r2SCAN+rVV10 run on Zn₅MnHf₆ in Immm, no. 71, (001) surface plane, film thickness 20.5 Å finished: surface energy γ = 2.15 J/m²